First-principles data

| compound | symmetry | theory | remark | ω_max(Γ) [cm⁻¹] |
|---|---|---|---|---|
| Ba3Ge2Si2 | Immm, orthorhombic | PET-OMat-S (machine-learned potential) | without LO-TO splitting | 361 |